Computed values

harmonic transition-state theory on r2SCAN+rVV10//rev-vdW-DF2 gives the surface reaction Ru(acac)(CO)(ads) → Ru(CO)(ads) + acac(ads) on Ru(10-11) (acac: acetylacetonate) (remark: the same calculation in rev-vdW-DF2 missed its lab check on barriers; the barrier may be too low, as DFT didn't follow the whole path) a base-10 logarithm of the forward reaction rate constant in s⁻¹ at 200 °C of 3.2, a base-10 logarithm of the forward reaction rate constant in s⁻¹ at 300 °C of 5.0, a base-10 logarithm of the forward reaction rate constant in s⁻¹ at 400 °C of 6.2 and a log₁₀(k_−1/s⁻¹), reverse step, per site with θ = 1 for each reacting adsorbate, T = 300 °C of 4.0.

harmonic transition-state theory on RPBE//rev-vdW-DF2 predicts that MoO2F2* → MoO2F* + F* on Mo(110) precovered with 10.7 H/nm² (slab area 1.12 × 10⁻¹⁴ cm² per cell) (remark: may be too fast, as any rise to the separated fragments isn't counted) has a base-10 logarithm of the forward reaction rate constant in s⁻¹ at 200 °C of 7.6, a base-10 logarithm of the forward reaction rate constant in s⁻¹ at 300 °C of 8.6, a base-10 logarithm of the forward reaction rate constant in s⁻¹ at 400 °C of 9.3 and a log10 of the reactive sticking coefficient at 300 °C, neglecting site blocking by the layer of 0.0.

harmonic transition-state theory on optB88-vdW//rev-vdW-DF2 gives the reaction Rh(CH2CHCH2)3* + H* → Rh(CH2CHCH2)2* + CH3CHCH2* on Rh(111) precovered with 5.1 H per nm² (1.57 nm² cell) (remark: the same calculation in rev-vdW-DF2 missed its lab check on clean surfaces' barriers; a lower path, on which other bonds change too, may exist; only an estimate, as no saddle converged; may be too fast, as any rise to the separated fragments isn't counted) a 200 °C forward rate constant per site at unit coverages, log10(k/s⁻¹) of 7.9, a 300 °C forward rate constant per site at unit coverages, log10(k/s⁻¹) of 8.8 and a 400 °C forward rate constant per site at unit coverages, log10(k/s⁻¹) of 9.4.